HSE06 on r2SCAN geometries gives a Ga atom (neighbours O at 1.84, 1.85 and 1.85 Å; H at 1.61 Å; nearest metal Ga at 3.02 Å; 1.61 Å from the defect) at an O vacancy holding two H (charge 0; as two H on metals; the missing O was bonded to 2 In and 1 Ga; nearest metals Ga at 1.9 Å, In at 2.1 Å, In at 2.2 Å, Ga at 3.6 Å and In at 3.7 Å) in a-InGaO (In:Ga = 1:1) (remark: such values missed their lab check; a learned potential made the glass) a ⁷¹Ga C_Q of 12.7 MHz and a quadrupolar asymmetry of 0.48.
PBEsol + defect scattering theory gives an oxygen interstitial in Mo (molybdenum) [Im-3m] a residual resistivity per atomic percent in the dilute limit of 6.66 μΩ cm per at.%.
DFT-HSE06 predicts that magnesium incorporated on the titanium sublattice neighboring nitrogen incorporated on the oxygen sublattice in anatase (titanium(IV) oxide) (energetically preferred configuration in each charge state) (remark: the supercell may bias an open shell's anisotropy; not checked against measurements) has a lowest principal elastic dipole moment at charge 0 (positive sign: defect expands the lattice) of 12.2 eV, a P_2 (q = 0), elastic dipole tensor eigenvalue with P_1 ≤ P_2 ≤ P_3 (positive for expansion) of 14.0 eV and a maximum eigenvalue of the elastic dipole tensor P_ij for q = 0 (positive = expansive) of 23.2 eV.
DFT-r2SCAN predicts that antipolar orthorhombic (Pbca) Hf0.5Zr0.5O2 with Si on 6.25% of the cation sites and uncompensated vacancies on 3.12% of the O sites (stress-free, one quasi-random Hf15Zr15Si2O62 cell) (remark: not checked against measurements) has a shortest pseudocubic lattice parameter of 5.027 Å, an intermediate pseudocubic lattice parameter of 5.082 Å and a length of the longest pseudocubic cell edge of 5.228 Å.
rev-vdW-DF2 gives the reaction Co(CH3CH(CH2)CH3)Cl* + H* → CoCl* + CH3CH(CH3)CH3* on Al/Co-terminated CoAl(110) (remark: this method puts whole depositions too far uphill; the program warned about an electronic state) a reaction energy at infinite separation of the adsorbed species of -0.17 eV.
DFT-PBEsol gives interstitial F in W [Im-3m] (in the lowest form on its migration path) (remark: this method missed its lab check) a lowest eigenvalue of the elastic dipole tensor (positive for lattice expansion) of 21.4 eV, a P_2, elastic dipole tensor eigenvalue with P_1 ≤ P_2 ≤ P_3 (positive for expansion) of 21.4 eV and a largest principal value of the elastic dipole tensor (positive for lattice expansion) of 22.8 eV.
ωB97X-D3(BJ) predicts that the gas-phase reaction MoO2Br2 + HOSiH2OSiH2OH → MoO(OSiH2OSiH2OH)(OH)Br2 (second reactant: a molecular model of a pair of neighbouring silanols; surface modeled: silica) (remark: the new group bends back onto the metal, which a surface may not allow) has a reaction entropy change ΔS at 298 K and a pressure of 1 bar of -210.7 J/(mol K) and a change in zero-point energy on reaction of 7.1 kJ/mol.
PBE0-D3(BJ) gives the gas-phase reaction SiCl3N(C(CH3)(NCH3))(CH3) → SiCl3NC(CH3)(NCH3) + CH3 (remark: not checked against measurements) a 298 K enthalpy of reaction of 355.1 kJ/mol and a ΔrS at 298 K, 1 bar of 185 J/(mol K).
DFT-r2SCAN gives slip by 1/2[1-10] on (111) in SiC [F-43m] (in the shuffle set, under 3% tensile strain along the plane's normal, counting the work against that constant stress) (remark: not checked against measurements) a γ_usf with in-plane atomic positions held fixed and relaxation along the plane normal of 3933 mJ/m², a normalized displacement at the GSFE curve maximum, with atoms relaxed only normal to the fault plane of 0.5 and a τ_max (relaxed only along the normal) of 41.68 GPa.
DFT-r2SCAN predicts that diffusion of interstitial sodium in c-diindium trioxide (path: the lowest for long-range travel, charge +1) (remark: a rival form or path lies close; not checked against measurements) has a lowest eigenvalue of the saddle-point elastic dipole tensor relative to the orientation-averaged ground state (positive for lattice expansion) of -1.9 eV, an intermediate principal value of the saddle-point elastic dipole tensor relative to the orientation-averaged ground state (positive = expansive) of 8.0 eV and a largest eigenvalue of ΔP_ij = P_ij(saddle) − ⟨P_ij(ground state)⟩ averaged over orientations (positive for lattice expansion) of 11.6 eV.
transition-state theory on PBE0-D3(BJ) gives the gas-phase reaction Ga(NEt2)3 + HF → GaF(NEt2)2 + HNEt2 (remark: not checked against measurements; the reactants first form a complex; the barrier from the reactants' complex may be much higher) a log10 of the reaction frequency per molecule (s⁻¹) in 100 Pa of co-reactant at 400 °C of 6.2.
DFT-r2SCAN gives vacancy-assisted diffusion of substitutional molybdenum on rhodium sites in fcc elemental rhodium (path: the lowest for long-range travel) a migration energy ΔE_m of 2.03 eV.
LAK on r2SCAN geometries predicts that an O atom (bonded to 2 In and 2 Zn; 3.18 Å from the defect) at an O vacancy (charge 0; the missing O was bonded to 1 In and 3 Zn; nearest metals In at 1.7 Å, Zn at 1.7 Å, Zn at 1.7 Å, Zn at 2.6 Å and Zn at 3.3 Å) in a-InZnO (In:Zn = 1:1) (remark: such values missed their lab check; a learned potential made the glass) has a ¹⁷O QCC (C_Q) of -2.65 MHz.
rev-vdW-DF2//r2SCAN+rVV10 predicts that the reaction Ge-H* + Ge2H6 → Ge-GeH2(GeH3)* + H2 on Si0.5Ge0.5(100)-(2×1), with one H on each dimer atom (1.22 nm² cell) (remark: r2SCAN+rVV10 missed its lab check on barriers; a lower path may exist; one random arrangement of the alloy) has an activation energy from the adsorbed state of 1.72 eV and a TS energy relative to separated reactants of 1.38 eV.
DFT-r2SCAN predicts that an H atom (neighbours Ga at 1.65 Å (which has 3 O), Ga at 1.84 Å (3 O); nearest O at 2.72 and 2.81 Å) at an O vacancy holding one H (charge +1; as H on metal; the missing O was bonded to 2 Ga and 1 Zn; nearest metals Ga at 1.7 Å, Ga at 1.8 Å, Zn at 3.4 Å, Ga at 3.9 Å and In at 3.9 Å) in low-density amorphous InGaZnO4 (5.24 g/cm³) (remark: such values missed their lab check, which had only other elements; a learned potential made the glass) has a ²H quadrupolar coupling constant (C_Q) of 0.082 MHz and a quadrupolar asymmetry of 0.09.
r2SCAN+rVV10 gives an MFM capacitor at 0 V (ferroelectric: tetragonal P4mm KNbO3 (001), both electrodes: Ag (001)) (17 cation planes thick, ending in NbO2, fcc Ag strained to fit the film, abrupt single-domain model, polarity named as it started, planes counted from the interface that the polarization points away from) (remark: not checked against measurements; the film lost most of its polarization as it relaxed) a layer-resolved density of states at E_F for cation layer 7 of 0.55 per eV per cation, a layer-resolved density of states at E_F for cation layer 8 of 0.0091 per eV per cation, a layer-resolved density of states at E_F for cation layer 9 of 0.88 per eV per cation, a layer-resolved density of states at E_F for cation layer 10 of 0.013 per eV per cation, a layer-resolved density of states at E_F for cation layer 11 of 0.99 per eV per cation and a layer-resolved density of states at E_F for cation layer 12 of 0.011 per eV per cation.